Computed values

With r2SCAN+rVV10, we obtain for the Pb_In defect in a sheet of ordered In0.5Ga0.5Te (1 of 9 replaced) (remark: doubtful: it includes the strain energy of another functional's geometry) an energy of substitution of 1.26 eV.
With PBEsol, we obtain for the Zr_Sr defect in Sr2Pd6Ge3 (P31m, No. 157) (1 of 6 replaced) an energy of substitution of 0.45 eV.
Calculations on the Sb_W defect (next to 1 C and 5 N) in NbW3CN3 (Cm, No. 8) (1 of 9 replaced) with PBEsol yield an energy of substitution of 4.11 eV.
Calculations on the Ir_Rh defect in EuRhAl4Si2 (P4/mmm, No. 123) (1 of 4 replaced) with HSE06 (remark: doubtful: it includes the strain energy of another functional's geometry) yield an energy of substitution of -0.03 eV.
Calculations on H substituting for O (site 3 of 3) in Sc3NO3 (P21/m) (1 in 12) with PBEsol yield an energy of substitution of 5.12 eV.
With r2SCAN, we obtain for the Cl_O defect (site 1 of 2) in Mg2ScNbO6 (R3, No. 146) (1 of 24 replaced) an energy of substitution of 4.45 eV.
With PBEsol, we obtain for the P_Se defect in Ba4SbSe2Br (I4/mmm, No. 139) (1 of 8 replaced) an energy of substitution of 2.62 eV.
Calculations on In substituting for Ag in AgCu6 (R-3) (1 in 4) with PET-OMat-S (machine-learned potential) yield an energy of substitution of -0.17 eV.